Computed values

| crystal | symmetry | case | method | result |
|---|---|---|---|---|
| SnSi₃CGe₃ | Cm | +1% uniaxial strain along [100] | DFT-PBEsol | unit-cell parameter a 7.739 Å; unit-cell parameter b 7.597 Å; cell length c 6.487 Å; theoretical density 4.635 g cm⁻³; average nearest-neighbor distance ⟨d_NN⟩ 2.141 Å; minimum first-shell coordination distance d_min of Sn 2.257 Å |
| Ta₃V₂N₅ | Amm2 | - | DFT (LDA) | formation energy -1.50 eV per atom |
| AuSbAsCl | P3m1 | at 6 GPa | PBE+D3(BJ) | ΔV/V_0 -9.167 % |
| InAlP2 | R3m | on the lattice of GaAlP2 | PBE+D3 | directionally averaged hole effective mass (harmonic mean) 0.298 m_e |